Simulation summary

Compound, Symmetry, Method, Result, measured
EuHg2, P6/mmm, r2SCAN, K_0 42 GPa, -
CuCl₂, P2₁/c, r2SCAN+rVV10, "stabilisation energy of spiral magnetic order with respect to the lowest-energy collinear order 0.0 meV per magnetic atom; spin-spiral twist rate q 0 ° per nm; spin-spiral turn angle between the closest neighbors that turn, measured from collinear alignment 0.00 degrees; relative reduction in the energy cost of a spin twist due to competing magnetic couplings 55 %", -
Al₃ZnNaAs₄, P4̄3m, r2SCAN, crystallographic density D_x 3.91 g/cm^3; energy above the convex hull of competing phases 156 meV/atom; E_coh 3.20 eV/atom, -
MoRhB, Pnma, r2SCAN, crystallographic density D_x 9.99 g/cm^3; energy above the convex hull of competing phases 89 meV/atom; E_coh 6.09 eV/atom; DOS at the Fermi level 0.41 per eV per atom, -
FeMoS₃O₁₂, Pc, r2SCAN, "calculated smallest direct band-gap energy E_g,dir 0.15 eV", -
Ag₂CaLi₂, I4/mmm, "the learned potential PET-MAD, at its own relaxed structure and not DFT's", "mean atomic volume of the MLFF-optimized structure 20.76 Å^3/atom; ML-potential energy of formation for structures optimised with the same potential -0.136 eV/atom; ML-potential decomposition energy (negative if stable, all structures relaxed with the same potential) 76 meV/atom", -
Fe₂BaNaO₆, Fm3̄m, r2SCAN, V/N 11.3 Å^3/atom, -
Cr₃KS₅, P2₁/m, r2SCAN, "calculated smallest direct band-gap energy E_g,dir 1.38 eV", -
CuBr2, I-4, rev-vdW-DF2, crystallographic density D_x 4.26 g/cm^3, "CuBr2 (monoclinic, C2/m): density 4.77 g/cm³ (298 K)"
AgNaS, Fddd, r2SCAN+rVV10, K_0 38 GPa, -
Fe₅O₃Cl₉, Amm2, r2SCAN+U+rVV10, crystallographic density D_x 3.18 g/cm^3, -
Sc2GeF8, C2/m, r2SCAN+rVV10, crystallographic density D_x 3.18 g/cm^3; energy above the convex hull of competing phases 24 meV/atom; E_coh 5.48 eV/atom, -